Task: estimate the HSE06 on r2SCAN+rVV10 geometries result for heavily Si-doped γ-InSe (R3m), [Si] = 1.1×10²¹ cm⁻³ (6.25% of In sites) (bulk layered, fixed cell of the undoped crystal (r2SCAN+rVV10), periodic neutral dopants, upper-half site (along z) with 3 Se and 1 In nearest neighbors, 3m site, SOC excluded) (remark: not checked against measurements; another form is close in energy, and other methods may prefer it).
Answer: EF − EC (rigid-band approximation, undoped host at the same electron concentration) 0.893 eV and N(EF) of the undoped host with rigid bands filled to the same electron concentration 7.6e+21 per eV per cm³

Task: estimate the r2SCAN+rVV10//rev-vdW-DF2 result for the reaction Hf(NH3)CpCl3* → HfCpCl3* + NH3* on Hf/N-terminated HfN(100) (remark: this method puts whole depositions too far uphill; an adsorbate's ring lies on the surface, and has nearly left its metal).
Answer: ΔE_rxn (species adsorbed separately) 0.02 eV

Q: What does r2SCAN give for Al on Si's site next to interstitial Cr in diamond cubic Si (Fd-3m) (charge 0, C3v symmetry, atom: the defect's Al, with 4 Si and 1 Cr as neighbours)?
A: The highest local vibrational mode (LVM) frequency with only this atom allowed to move is 436 cm⁻¹, the middle principal Einstein frequency of the atom with the rest of the lattice held fixed is 278 cm⁻¹, the ν̃_E (softest axis, all other atoms fixed) is 275 cm⁻¹ and the ωE (stiffest axis, all other atoms clamped, 64-site cell, 1 k-point) is 442 cm⁻¹.

Task: estimate the r2SCAN+rVV10 on r2SCAN geometries result for a single interstitial Ta atom in a-Al₂O₃ (total charge +4, EF halfway between the band edges, sample mean over cells with the metal at each cell's lowest-energy site) (remark: not checked against measurements; a learned potential made the glass).
Answer: formation energy in the Ta-rich limit (bulk Ta reference) 1.46 eV and incorporation energy relative to an isolated Ta atom -6.84 eV

Task: estimate the LAK on r2SCAN geometries result for I:CdS in the wurtzite (P6₃mc) phase at [I] = 1.2×10²¹ cm⁻³ (6.25% of the S sites) (periodic impurity array (q = 0), undoped r2SCAN+rVV10 latt. params., w/o SOC) (remark: not checked against measurements).
Answer: Fermi energy EF above the conduction-band minimum (CBM) 1.249 eV

Q: What does HSE06 on r2SCAN geometries give for an O atom (bonded to 1 Ga and 2 Zn; 2.80 Å from the defect) at an O vacancy holding one H (charge +1; as H on metal; the missing O was bonded to 1 Ga and 3 Zn; nearest metals Ga at 1.9 Å, Zn at 2.1 Å, Zn at 2.7 Å, Ga at 2.8 Å and Zn at 3.1 Å) in amorphous Ga-Zn oxide (Ga:Zn = 1:1) (remark: such values missed their lab check; a learned potential made the glass)?
A: The ¹⁷O QCC (C_Q) is 5.75 MHz.

Q: What does HSE06 give for Te on P's site next to a vacancy of P in zinc-blende GaP (F-43m) (charge +1, spin 1/2, about C1 symmetry, nucleus: Ga with 3 P at 2.37 to 2.38 Å, with the most spin) (remark: this charge is never the stable one)?
A: The spin-up minus spin-down electron count in the atom's Voronoi cell is 0.398 electrons, the PAW-sphere s spin population of the atom is 0.107 electrons, the net p-electron spin within the atom's projector augmented-wave sphere is 0.183 electrons and the integrated d spin density inside the atomic PAW sphere is -0.001 electrons.

Q: What does r2SCAN-D4/SMD//B3LYP-D4 give for the aqueous cleavage of the Si-Si bond of SiH₂(NH₂)-SiH₃ (a cluster model of silicon-rich nitride) by HF (3 added explicit waters, c(etchant) = 1 mol/L, along the associative path) (remark: this method missed its lab check; probably overstates the barrier, as another protonated group would leave first)?
A: The Δ‡G at 25 °C (greatest increase from the reactants or any preceding local minimum) is 81.3 kJ mol⁻¹ and the common logarithm of the transition-state theory (TST) rate per bond per second in 1 molar etchant at 25 °C is -1.5.

Q: What does r2SCAN give for Bi diffusion by exchange with a vacancy in hexagonal Ti₃SiC₂ (titanium carbosilicide) (No. 194) (on the Si sublattice, in a pair with one Si vacancy) (remark: this method missed its lab check; diffusion in real samples may be far faster)?
A: The activation energy for diffusion including the vacancy formation energy relative to bulk silicon is 2.68 eV.

Q: What does harmonic transition-state theory on rev-vdW-DF2 give for the decomposition of CH₃NC(CH₃)N* into CH₃CNCH₃* and N* over Ni/Si-terminated NiSi(010) (lattice constants ordered b < a < c) (remark: this method missed its lab check on barriers)?
A: The log10 of the rate constant of the forward reaction in s⁻¹ at 200 °C is 2.4, the log10 of the rate constant of the forward reaction in s⁻¹ at 300 °C is 4.2, the log10 of the rate constant of the forward reaction in s⁻¹ at 400 °C is 5.4 and the lg(k_rev/s⁻¹) at 300 °C, site-normalised, unit coverages is -0.2.

Task: estimate the r2SCAN + transition-state theory with a kT/h prefactor result for an O vacancy near the interface of amorphous La2O3 on amorphous SiO2 (5.9 Å into the amorphous SiO2 from interface 1, total charge 0, reaction: Si-Si + HF → Si-F + H-Si) (remark: one path at one site in one model; an end point may not be fully relaxed; not checked against measurements).
Answer: log10 kf (kf in s⁻¹, ZPE-corrected) at 125 °C 2.7, log10 kf (kf in s⁻¹, ZPE-corrected) at 400 °C 7.1, decadic logarithm of the ZPVE-corrected rate constant of the reverse reaction in s⁻¹ at 125 °C -21.2 and decadic logarithm of the ZPVE-corrected rate constant of the reverse reaction in s⁻¹ at 400 °C -7.0

Task: estimate the r2SCAN with a full core hole result for the O atom (of those within 4 Å) whose 1s level changes most at an O vacancy (charge +2) in amorphous InGaZnO_x (In/Ga/Zn molar ratio 3/1/1) (remark: such values missed their lab check; a learned potential made the glass; some sites aren't minima in HSE06; some sites include a lasting rearrangement of the glass).
Answer: 1σ width of the distribution of O K-edge spectral centroids over 34 absorbing sites 0.27 eV, spectral center of mass of the oxygen K-edge XAS within 528–548 eV, after 1 eV broadening and alignment to the measured ZnO peak, mean over the 5 oxygen sites whose bonded neighbors are 2 indium, 1 gallium and 1 zinc 538.31 eV, site-averaged O K-edge XANES centroid for O coordinated by 3 In (4 sites, range 528–548 eV, broadening 1 eV, aligned to the experimental ZnO peak) 538.14 eV, site-averaged O K-edge XANES centroid for O coordinated by 4 In (4 sites, range 528–548 eV, broadening 1 eV, aligned to the experimental ZnO peak) 538.06 eV and spectral center of mass of the oxygen K-edge XAS within 528–548 eV, after 1 eV broadening and alignment to the measured ZnO peak, mean over the 5 oxygen sites whose bonded neighbors are 1 indium, 1 gallium and 1 zinc 538.64 eV

Q: What does r2SCAN give for a silicon monovacancy near the interface of Si₃N₄ with the (001) face of silicon (9.3 Å into Si from interface 1, 4-fold Si-coordinated site) (remark: one site in one model; one charge is only metastable; the defect moves or rebonds away from this site; the carrier is trapped on other atoms nearby; the same calculation in HSE06 missed its lab check)?
A: The Et − Ev (-1/-2), Si is 0.79 eV.

Task: estimate the HSE06 on r2SCAN geometries result for an In atom (bonded to 6 O; 3.24 Å from the defect) at an O vacancy holding two H (charge +2; as one H on metal and a hydroxyl; the missing O was bonded to 3 Ga; nearest metals Ga at 1.8 Å, Ga at 2.1 Å, Ga at 2.1 Å, Ga at 3.1 Å and Ga at 3.6 Å) in In-Ga-O in the amorphous phase (In:Ga at. ratio 1:5) (remark: such values missed their lab check, which had only other elements; a learned potential made the glass).
Answer: C_Q (e²qQ/h) of ¹¹⁵In -332 MHz

Q: What does r2SCAN give for P occupying Sc sites at the coincidence-lattice interface of Al₃Sc(111) against Ta-terminated TaN(0001) (WC structure) (A = 0.87 nm² per solute, coincidence lattice of 1:4 surface meshes, azimuthal rotation 0°, TaN strained by -1.6% and -1.6%) (remark: not checked against measurements; an idealized interface, with no sites tried inside the TaN)?
A: The segregation energy at the most stable site, relative to a substitutional site in bulk Al₃Sc (negative = favorable segregation) is -1.29 eV.

Q: What does PBE0-D3(BJ)/SMD//B3LYP-D4 give for the aqueous cleavage of the Ge-Ge bond of Ge(OH)-Ge at a corner of a ten-atom cage cut from germanium and capped with H, as on a (111) face (a cluster model of germanium) by water (associative mechanism, in pure water, 3 extra water molecules treated explicitly) (remark: this method missed its lab check; ωB97M-V's barriers for Ge and SiGe are far above those from measured etch rates)?
A: The Δ‡G at 25 °C (greatest increase from the reactants or any preceding local minimum) is 136.3 kJ mol⁻¹ and the log10 of the Eyring rate constant per bond (s⁻¹) in pure water at 25 °C is -11.1.

Q: What does RPBE give for an O vacancy near the interface of SiO2 on the polar faces of Al0.25Ga0.75N (3.0 Å into the amorphous SiO2 from interface 1, the metal face, (0001), of Al0.25Ga0.75N against SiO2, total charge 0, reaction: Si-Si + a free H atom → Si• + H-Si, or a bridge of H) (remark: one path at one site in one model; not checked against measurements)?
A: The initial-state energy relative to the neutral site and a free H atom is 0.16 eV, the energy of the transition state relative to the neutral site alone and a free H atom is 0.43 eV and the final-state energy vs. neutral site plus a gas-phase H atom is -0.53 eV.

Q: What does HSE06 on r2SCAN geometries give for an O atom (bonded to 4 Zn; 3.39 Å from the defect) at an O vacancy holding one H (charge -1; as H on metal; the missing O was bonded to 1 In, 1 Ga and 2 Zn; nearest metals Ga at 1.5 Å, Zn at 1.9 Å, In at 2.0 Å, Zn at 2.7 Å and Zn at 2.8 Å) in amorphous InGaZnO_x (In/Ga/Zn molar ratio 5/1/6) (remark: such values missed their lab check; a learned potential made the glass; it may ionize in a larger cell; metals trap two of the electrons, and in HSE06 such forms are almost never as stable as charge +1; the sign means little, as η is near 1)?
A: The ¹⁷O QCC (C_Q) is 2.28 MHz.

Q: What does PBEsol give for In-doped polar orthorhombic ZrO₂ (Pca2₁) with In on 6.25% of cation sites and charge-compensating vacancies on 1.56% of O sites ((001) thin film, in-plane biaxial strain 0%, one Zr₃₀In₂O₆₃ quasirandom supercell, homogeneous ferroelectric switching along the polar/spacer layer-exchange path) (remark: not checked against measurements)?
A: The energy barrier for polarization reversal is 36.6 meV per formula unit, the total energy change on polarization reversal with the dopant configuration frozen is 10.5 meV per formula unit and the spontaneous polarisation along c, taken as half the switched charge is 50.3 μC cm⁻².

Q: What does r2SCAN give for diffusion of the pair of substitutional Ge and a vacancy on Al sites along the coincidence interface of Al3Sc(111) with O-terminated α-quartz SiO2(0001) (3:4 heterointerface supercell, azimuthal angle 30°, misfit strain of 1.7% and 1.7% accommodated in SiO₂) (remark: this method missed its lab check; an idealized interface; a lower structure may exist)?
A: The segregation energy referenced to the identical defect in bulk Al₃Sc (negative values favor segregation) is -2.21 eV.

Task: estimate the rev-vdW-DF2 result for the reaction Ru(Me-amd)2(CO)2* → Ru(CH3NC(CH3)NCH2)(Me-amd)(CO)2* + H* on Ru(10-15) precovered with 5.9 Si per nm² (1.69 nm² cell, Me-amd: N,N'-dimethylacetamidinate) (remark: this method missed its lab check on clean surfaces' barriers).
Answer: apparent activation energy relative to the gas-phase reactant -1.77 eV

Q: What does r2SCAN give for the N-Si pair (N_P–Si_In) in ZB indium monophosphide (charge +1, C3v symmetry, local vibrational mode: the highest of 6, mainly a stretch of Si-N)?
A: The harmonic vibrational frequency shift on substituting ³⁰Si for the defect's ²⁸Si is -6.1 cm⁻¹ and the harmonic wavenumber shift Δν for ¹⁵N-for-¹⁴N substitution at the defect's nitrogen atom is -14.8 cm⁻¹.

Q: What does transition-state theory on r2SCAN+rVV10 give for a single Mo adatom on Al(111) with Ge in a quarter of its top layer (remark: not checked against measurements; the adatom is metastable, as it's lower once it enters or rearranges the surface; functionals disagree on its spin; the added element's arrangement is assumed; the prefactor is assumed, and may be tenfold off)?
A: The rate constant k_hop(25 °C) per path, easiest direction is 2.2e+07 s⁻¹, the rate constant k_hop(100 °C) per path, easiest direction is 3.4e+08 s⁻¹, the rate constant k_hop(250 °C) per path, easiest direction is 8.4e+09 s⁻¹ and the rate constant k_hop(400 °C) per path, easiest direction is 5.4e+10 s⁻¹.

Task: estimate the RPBE on r2SCAN geometries result for one impact of a neutral 50 eV Ar atom on α-quartz SiO₂(0001) slab carrying 9.7 geminal silanols per nm², onto which 5.6 HF per nm² were placed (along the surface normal, aiming point 0.1 Å from the uppermost Si atom, trajectory missing O 3.1 Å above the top by 0.63 Å and H 2.6 Å above the top by 0.63 Å, 0 K slab) (remark: not checked against measurements; a longer run might end differently; one trajectory, not a mean).
Answer: E(relaxed slab) + E(departed species at rest) − E(initial slab) − E(free projectile) 0.66 eV

Q: What does r2SCAN give for an In atom (bonded to 5 O; 3.69 Å from the defect) at interstitial H (charge +1; as a hydroxyl; nearest metals Ga at 2.4 Å, Ga at 2.5 Å, In at 3.0 Å, Ga at 3.2 Å and Ga at 3.3 Å) in In-Ga-O in the amorphous phase (In:Ga at. ratio 1:2) (remark: not checked against measurements; a learned potential made the glass; includes a lasting rearrangement of the glass; without the cell's charged background, about 0.2 eV higher per unit of positive charge; with the core hole its sign may differ)?
A: The ΔEB(In 1s, initial state) with respect to the pristine-film In average is 0.00 eV and the In 1s BE shift (initial state only, same atom, defective minus pristine) is 0.05 eV.

Q: What does HSE06 ΔSCF give for an added F atom (bonded to 2 Hf at 2.12 to 2.18 Å with an angle of 109°; 1.0 Å into the amorphous HfO2 from the interface) at an O vacancy with added 2 F (charge 0; 0.5 Å into the amorphous HfO2 from the interface) in a stack of amorphous HfO₂ film on amorphous SiO₂ (remark: atoms' shifts narrowly missed their lab check; one small model of the interface; includes a wider rearrangement of the stack)?
A: The F 1s peak position (binding energy, amorphous HfO₂ VBM at zero, calibrated to one experimental peak) is 681.80 eV.

Task: estimate the ωB97M-V/SMD//B3LYP-D4 result for the aqueous Si(GeH₃)(OH)₂-GeH₃ + HF₂⁻ reaction (Si–Ge cleavage, SiGe cluster model) (cluster-continuum, 1 added explicit waters, etchant at 1 M, addition–elimination via an adduct) (remark: this method missed its lab check; with so few waters the separated reactants lie too high, so the etchant seems too reactive).
Answer: reactant-complex free energy at 25 °C, referenced to the free reactants 7.9 kJ mol⁻¹, first transition-state free energy referenced to the reactants at infinite separation (silicon–fluorine bond formation, 25 °C) 45.2 kJ mol⁻¹, relative Gibbs energy of intermediate 1 (adduct, 25 °C, separated reactants = 0) 24.0 kJ mol⁻¹, ΔG_TS2 relative to the free reactants (Si-Ge breaking, T = 25 °C) 38.5 kJ mol⁻¹, free energy of intermediate 2, with the bond cleaved and a new group on the centre, relative to the isolated reactants at 25 °C 15.2 kJ mol⁻¹ and ΔG‡ of TS3 (step with 2 H transfers) with respect to the separated reactants at 25 °C 17.6 kJ mol⁻¹

Q: What does r2SCAN+rVV10 give for one H₂ molecule on free-standing monolayer 1H-MoS₂ with a vacancy of one Mo and all its six S neighbours (remark: r2SCAN+rVV10 missed its lab check on the few such cases measured; the empty opening is metastable; one such state, which may not be the lowest)?
A: The energy of the dissociated, chemisorbed fragments relative to the free molecule is -2.29 eV.

Task: estimate the r2SCAN result for the Cl-Si pair (Cl_O–Si_Zr) in monoclinic zirconium(IV) oxide (charge -1, on the O site with 3 Zr at 2.05 to 2.16 Å, atom: Cl with 4 Zr at 2.55 to 3.13 Å, 1 Si at 2.68 Å and 9 O at 2.78 to 3.09 Å, part of the defect).
Answer: ground-state Bader charge of Cl -0.72 e

Task: estimate the HSE06 result for the La-Ti pair (La_Zr–Ti_Hf) in ordered Hf₀.₅Zr₀.₅O₂ (No. 7) (polar orthorhombic phase, Hf and Zr in alternate (001) planes, charge 0, spin 1/2, about C1 symmetry, nucleus: O with 1 O at 2.13 Å, 1 Hf at 2.14 Å, 2 Zr at 2.17 to 2.22 Å and 1 Ti at 2.59 Å, with the most spin) (remark: a lower, rearranged state exists).
Answer: principal component of A(¹⁷O) with the smallest absolute value 17.9 MHz, principal component of A(¹⁷O) with the second-largest magnitude 19.0 MHz, ¹⁷O HFC principal value Aii (greatest in magnitude) -241 MHz and core spin-polarisation contribution to A_iso(¹⁷O) 74.8 MHz

Q: What does LC-ωPBE-D3(BJ)/SMD//B3LYP-D4 with no outer waters give for the aqueous conversion of [CuBr2(H2O)3] (square pyramidal, doublet) to [CuBr2(H2O)4] (octahedral, doublet) (balanced by liquid water) (remark: not checked against measurements)?
A: The ΔG° at 25 °C is 15.6 kJ mol⁻¹.

Q: What does rev-vdW-DF2 give for an ordered monolayer of the silanetriol C11H24O3Si (O-H* + R-Si(OH)3 → O-Si(OH)2R* + H2O, R = undec-10-enyl) on 4H-SiC(0001), with one OH on each top Si atom (3.49 molecules per nm², 2 per cell) (remark: not checked against measurements; on the hexagonally stacked one of this polytype's two terraces; the silanes aren't cross-linked)?
A: The ΔE_rxn per molecule (vs uncoated surface + gas, negative if favourable) is -1.17 eV and the reaction energy per unit area relative to the uncoated surface and gas-phase molecules (negative = favorable) is -4.1 eV/nm².